Si-site B at the coincidence heterointerface of CoSi<sub>2</sub>(111) (Si termination) with Ti(0001), solute coverage 1 atom per 0.86 nm², 7:12 coincidence cell, 10.9° rotation, Ti strained -2.2% and -2.2% by RPBE (remark: the same calculation in r2SCAN missed its lab check; an idealized interface, with no sites tried inside the Ti; the partner has distorted; the fracture surfaces are metastable; may depend strongly on the coverage; the interface was relaxed in a higher electronic state; the conductor would break within itself first) -> Rice-Wang change in the work of separation per solute atom (negative if embrittling) (solute on the Ti fracture surface) 0.95 eV
amorphous Ga-Zn mixed oxide with a molar Ga-to-Zn ratio of 1:1, Zn atom (bonded to 4 O; 2.36 Å from the defect) at interstitial H (charge -1; as a hydroxyl; nearest metals Zn at 2.4 Å, Zn at 2.4 Å, Zn at 2.6 Å, Zn at 2.7 Å and Zn at 3.2 Å) by r2SCAN meta-GGA (remark: such values missed their lab check; a learned potential made the glass; metals trap two of the electrons; includes a lasting rearrangement of the glass) -> quadrupole coupling C_Q of ⁶⁷Zn 39.4 MHz, field-gradient asymmetry η 0.38
amorphous Ga-Zn mixed oxide with a molar Ga-to-Zn ratio of 1:5, Ga atom (bonded to 4 O; 3.03 Å from the defect) at an O vacancy (charge 0; the missing O was bonded to 1 Ga and 3 Zn; nearest metals Zn at 1.4 Å, Zn at 1.8 Å, Zn at 1.9 Å, Ga at 3.0 Å and Zn at 3.4 Å) by HSE06 on r2SCAN geometries (remark: such values missed their lab check; a learned potential made the glass; includes a lasting rearrangement of the glass) -> quadrupole coupling C_Q of ⁷¹Ga 27.2 MHz
dissociation of SiHCl<sub>3</sub>* into SiHCl<sub>2</sub>* and Cl* on the Si-terminated (112) surface of tetragonal MoSi<sub>2</sub> precovered with 16.9 Si/nm², periodic surface cell of 1.24 square nanometres by optB88-vdW//rev-vdW-DF2 (remark: the same calculation in rev-vdW-DF2 missed its lab check on clean surfaces' barriers; the layer has a lower arrangement that the search missed; the surface itself rearranges; counts from the reactant's rearranged layer; the top may be too high, as its layer is in a higher form than the reactant's) -> energy of the transition state relative to the gas-phase reactant 0.08 eV, energy of the transition state less that on the clean surface, both relative to the gas -0.07 eV
ruthenium(0001) carrying a quarter monolayer of oxygen in hcp hollows, (2×2), band of the C-H stretch of CH bonded to two C and Pt (the higher in wavenumber of 2 such; 3 modes per cell) at the reacting site after the step Pt(MeCp)Me3 → Pt(MeCp)Me2* + Me*, slab model with a cell area of 1.0 nm² by DFT (PBEsol) (remark: such values missed their lab check in r2SCAN+rVV10; the product may have lower forms) -> harmonic wavenumber (intensity-weighted mean) 3147 cm-1
organosilicate glass (SiCOH) with 25% of its bridges as Si-CH<sub>2</sub>-Si (Si<sub>32</sub>C<sub>16</sub>O<sub>48</sub>H<sub>32</sub> model), reaction Si-O + H2S → Si-SH + H-O of one molecule with one Si-O bond, for one 1.62 Å Si–O bond selected for low product energy, attacked Si coordinated by 4 O, leaving O by 2 Si, Si–O–Si angle 131° by rev-vdW-DF2 on r2SCAN+rVV10 geometries (remark: barely checked against measurements; the glass is a bond-switching model; probably about 0.2 eV too low, to judge by coupled cluster on molecules) -> transition-state energy (relative to the free gas and the empty glass) 2.31 eV, activation barrier (from the molecule's lowest state beside the bond) 2.72 eV
cubic Y<sub>2</sub>O<sub>3</sub>, H<sub>i</sub>–Ge<sub>Y</sub> complex, charge 0, C1 symmetry, local vibrational mode: the 3rd highest of 3, a bend or wag of H across its bond to O by r2SCAN meta-GGA -> isotope shift of the harmonic wavenumber (¹⁸O in place of ¹⁶O at an O 1.00 Å from the defect's H) -2.5 cm-1
Mg/Ge co-substituted wurtzite AlN with cation-site fractions of 8.33% Mg and 8.33% Ge, stress-free, single Al<sub>40</sub>Mg<sub>4</sub>Ge<sub>4</sub>N<sub>48</sub> special quasirandom structure, collective polarization reversal through the hexagonal-BN-like intermediate by HSE06 on r2SCAN+rVV10 geometries -> theoretical band gap (at the transition state) 3.65 eV